Simulation summary

Calculations on interstitial H in a non-crystalline In-W-Zn mixed oxide (In:W:Zn = 3:1:2 by moles of metal) (-1 charge state, H–In bond lengths 1.73 Å and 2.43 Å, shortest H···O distance 2.47 Å) with DFT-r2SCAN (remark: a learned potential made the glass; this method's wavenumbers just missed their lab check) yield a maximum harmonic vibrational wavenumber of H of 1801 cm-1 and a net atomic charge of H from Bader analysis of -0.39 e. With HSE06 (partly with r²SCAN force constants) + T-matrix and Boltzmann transport, we obtain for a Ti-on-C substitution (Ti_{C}) in β-carborundum (1×10²⁰ defects per cm³, +1 charge state, spin 1/2, Ti relaxed to an interstitial-like position next to its vacated site, excluding scattering by free carriers) (remark: the same calculation in r2SCAN missed its lab check on dopants that give free carriers; leaves out scattering by the defect's spin or reorientation; may not be converged in the phonon mesh; from a small supercell, whose images affect the defect strongly) a phonon thermal conductivity at 300 K with the defect's mass mismatch but unchanged force constants of 316 W/mK. Calculations on interstitial Cl (Cl_{i}) in columbium carbide (No. 225) (minimum-energy configuration, Cl_C plus kicked-out C, Cl coordination 6 Nb + 6 C, off-lattice host C) with DFT-r2SCAN yield a shortest chlorine-niobium distance of 2.45 angstrom, a shortest chlorine-carbon distance of 2.52 angstrom and a distance from Cl to the nearest ideal C lattice site (vacant) of 0.22 angstrom. Calculations on the Be–Si complex (Be_{Al}–Si_{Al}) in wurtzite aluminium nitride (charge 0, atom: Si with 4 N at 1.74 to 1.80 Å, part of the defect) with PBEsol ΔSCF on r²SCAN geometries (remark: such values missed their lab check; the frozen core may make Si's shifts 10 to 20% too large) yield a ΔEB(Si 2p) relative to Si_Al (q = +1) of -0.65 eV. Calculations on a N-on-O substitution (N_{O}) in magnesium monoxide (No. 225) (defect charge +1, spin magnetic moment 2 μB) with HSE06 (partly with r²SCAN force constants) + T-matrix (remark: not checked against measurements; the defect's scattering is probably a little low; a charged defect's resonance can depend on the cell's size; leaves out scattering by the defect's spin or reorientation) yield a lowest resonant phonon-scattering frequency, sharp or broad, from the scattering phase shifts of 10 THz. Calculations on the N–N complex (N_{O}–N_{O}) in A-lanthanum sesquioxide (defect charge +3, 4-fold O site, point group C2h) with DFT-r2SCAN yield a N-N bond distance at the defect site of 1.177 angstrom and a total magnetic moment (spin contribution) of 1 Bohr magnetons. Calculations on cadmium(II) telluride (No. 216) (equitriaxial tensile stress state) with DFT-PBEsol (remark: past the first instability in r2SCAN) yield a mean stress σm in hydrostatic tension at 12% mean normal strain of 6.17 GPa, a mean stress σm in hydrostatic tension at 14% mean normal strain of 6.26 GPa, a mean stress σm in hydrostatic tension at 16% mean normal strain of 6.22 GPa and a mean stress σm in hydrostatic tension at 18% mean normal strain of 6.10 GPa. Calculations on an N atom (in C6H18HfN3; bonded to 2 C and Hf) of the adsorbed product of the step Hf(NMe2)3* → Hf(NMe2)2* + NMe2* (earlier: Hf(NMe2)4 dissociates at its bond to NMe2) on bare Ge(100) in the p(2×2) buckled-dimer reconstruction (at a coverage of 0.78/nm²) with r²SCAN ΔSCF on r²SCAN+rVV10 geometries (remark: not checked against measurements; the product may have lower forms) yield an initial-state component of the N 1s XPS chemical shift with respect to N bonded to 2 C and Hf in gaseous tetrakis(dimethylamido)hafnium of 2.34 eV. Calculations on a Sc-on-Hf substitution (Sc_{Hf}) in polar orthorhombic hafnium(IV) oxide (No. 29) (charge 0, spin 1/2, about C1 symmetry, nucleus: Sc with 7 O at 2.11 to 2.31 Å, part of the defect, 2.16 Å from the atom with the most spin) with r²SCAN on HSE06 geometries (remark: a lower, rearranged state exists; the electron may be partly the host's own) yield a net spin within the atom's Voronoi cell of -0.012 electrons. With ωB97X-D3(BJ), we obtain for the transition state of the gas-phase silylation Ru(acac)2(CO)2 + SiH2Cl2 → Ru(SiHCl2)(acac)(CO)2 + Hacac (singlet path; Hacac: acetylacetone (enol), acac: acetylacetonate) a Ru-O distance (breaking bond) of 2.06 angstrom, a breaking-bond Ru-O MBO of 0.49, a H-Si distance (breaking bond) of 1.81 angstrom, a breaking-bond H-Si MBO of 0.28, a Ru···Si separation in the nascent bond of 2.42 angstrom and a MBO of the forming Ru–Si bond of 0.76. With DFT-r2SCAN, we obtain for an O atom (bonded to 1 In and 2 Ga; 2.88 Å from the defect) at an O vacancy (charge 0; the missing O was bonded to 2 Ga and 1 Zn; nearest metals Ga at 1.6 Å, Ga at 1.7 Å, Zn at 2.7 Å, Ga at 3.4 Å and Zn at 3.5 Å) in a-InGaZnO (In:Ga:Zn = 2:3:1) (remark: not checked against measurements; a learned potential made the glass; with the core hole its sign may differ) an O 1s BE shift (initial state only) vs. mean O BE of the defect-free film of 0.29 eV and a ΔEB(O 1s, initial state) with respect to the same site in the defect-free cell of -0.23 eV. Calculations on HCO adsorbed on Ru(10-15) precovered with 1.8 (Cp) per nm² (1.69 nm² cell) with optB88-vdW//rev-vdW-DF2 (remark: the same calculation in rev-vdW-DF2 missed its lab check on clean surfaces) yield a reaction energy to form it from the gases CH4, H2O and H2 of 0.78 eV. Calculations on the Ga–vacancy complex (Ga_{As}–V_{As}) in zinc-blende gallium monoarsenide (charge +2, spin 1/2, about Cs symmetry, nucleus: As with 4 Ga at 2.44 to 2.47 Å, 3.99 Å from the atom with the most spin, mean of 2 alike) with DD-PBE0 on HSE06 geometries (remark: probably depends on the cell's size) yield a CQ(⁷⁵As) of 16.6 MHz and a net spin within the atom's Voronoi cell of 0.067 electrons. With RPBE-D3//r²SCAN+rVV10, we obtain for ZrCl4 on GaN(10-10) capped by one F per surface Ga and one H per surface N (molecular adsorbate, areal density 1.01 nm⁻²) (remark: not checked against measurements; at best metastable, as a reacted form is lower in r2SCAN+rVV10) a binding energy to the surface (negative if bound) of -1.23 eV. Calculations on the gas-phase ligand-exchange reaction SiH3N(CH3)2 + BBr3 → SiH2BrN(CH3)2 + BHBr2 with ωB97X-D3(BJ) yield a Si–H bond distance (reacting bond, first reactant) of 1.49 angstrom, a Si–H Mayer bond order in the first reactant (reacting bond) of 0.95, a q_Hirshfeld(Si) in the first reactant of 0.34 e, a length of the reacting B–Br bond in the second reactant of 1.89 angstrom, a B–Br Mayer bond order in the second reactant (reacting bond) of 1.38 and a q_Hirshfeld(B) in reactant 2 of 0.09 e. Calculations on interstitial Cr (Cr_{i}) diffusion in dinickel silicide (No. 62) (cell setting with b < a < c) with PBEsol on r²SCAN geometries (remark: not checked against measurements) yield a migration energy along [010] of 1.14 eV, a barrier to long-range 3D migration of 1.31 eV and a dissolution energy of Cr at the rate-limiting saddle point (reference: bulk chromium) of 5.12 eV. With DFT-HSE06, we obtain for a N-on-B antisite defect (N_{B}) in hexagonal boron nitride (net magnetization 1 μB (q = +1), 0 μB (q = 0)) (remark: such energies were too low in their lab check) a photon energy of vertical emission on electron capture at charge +1, if radiative of 2.68 eV, a vertical absorption energy for exciting an electron from the defect at charge 0 to the conduction band of 4.58 eV, a vertical emission energy for radiative hole capture at charge state 0 of 0.96 eV and a vertical photoionization energy for hole emission from charge state +1 of 2.86 eV. Calculations on the band of the N-H stretch of hydrogen-bonded NH bonded to two Si (the lower in wavenumber of 2 such; one mode per cell) at the reacting site before the step N-H* + N-Hf(NH2)3* → (N)2Hf(NH2)2* + NH3 (earlier: HfCl4 binds at N-H and loses Cl as HCl, then NH3 replaces the grafted group's Cl with NH2, releasing HCl (three times)) on (0001)-oriented β-Si3N4 with 6.0 NH2 and 6.0 NH surface species per nm² (slab model with a cell area of 1.5 nm²) with rev-vdW-DF2 yield a mean bond length ⟨r⟩ of the stretching bonds of 1.045 angstrom. With HSE06 on r²SCAN geometries, we obtain for an O atom (bonded to 3 Ga; 3.00 Å from the defect) at an O vacancy holding two H (charge 0; as two H on metals; the missing O was bonded to 3 Ga; nearest metals Ga at 1.9 Å, Ga at 2.3 Å, Ga at 2.7 Å, Ga at 3.0 Å and Ga at 3.3 Å) in amorphous In-Ga oxide (In:Ga = 1:2) (remark: such values missed their lab check; a learned potential made the glass; includes a lasting rearrangement of the glass) a nuclear quadrupole coupling constant C_Q of ¹⁷O of 6.07 MHz. With optB88-vdW//rev-vdW-DF2, we obtain for acac release from surface-bound AlH(acac) on Al-terminated NiAl(100), with both fragments remaining adsorbed (acac: acetylacetonate) (remark: this method puts whole depositions too far uphill) a ΔrE for separately adsorbed species of -0.17 eV. Calculations on Mg at the Σ19 (331)[1-10] symmetric tilt grain boundary in fcc Al (substituting for Al 1.9 Å from the boundary plane, one solute atom per 0.87 nm²) with DFT-r2SCAN (remark: this method missed its lab check) yield a segregation energy ΔE_seg from a bulk Al substitutional site (negative if bound) of -0.19 eV. With DFT-r2SCAN, we obtain for an O atom (bonded to 3 In and 1 Ga; 2.53 Å from the defect) at an O vacancy (charge +2; the missing O was bonded to 3 In and 1 Ga; nearest metals In at 2.0 Å, In at 2.1 Å, Ga at 2.3 Å, In at 2.5 Å and Ga at 3.3 Å) in amorphous In-Ga mixed oxide with a molar In-to-Ga ratio of 1:1 (remark: such values missed their lab check; a learned potential made the glass) a nuclear quadrupole coupling constant C_Q of ¹⁷O of -2.51 MHz and an asymmetry parameter η of the electric field gradient tensor of 0.76. Calculations on the reaction Hf-O + H2 → Hf-H + H-O of one molecule with one Hf-O bond in amorphous HfAl2O5 (mean over 3 typical bonds) with rev-vdW-DF2 on r²SCAN+rVV10 geometries (remark: barely checked against measurements; a learned potential made the glass; probably about 0.2 eV too low, to judge by coupled cluster on molecules; the search is unsure in glasses with a metal; at some sites the attacked bond doesn't fully break) yield a relative TS energy ΔETS (w.r.t. the gas-phase reactant and guest-free glass) of 2.49 eV. Calculations on cleavage along the (01-12) plane of cobalt metal (No. 194) (interlayer spacing 0.97 Å at the cleavage plane) with DFT-PBEsol yield a decohesion stress at 1.4 Å opening without atomic relaxation of 23.2 GPa, a decohesion stress at 1.9 Å opening without atomic relaxation of 13.8 GPa, a decohesion stress at 2.6 Å opening without atomic relaxation of 5.83 GPa and a decohesion stress at 3.6 Å opening without atomic relaxation of 1.22 GPa.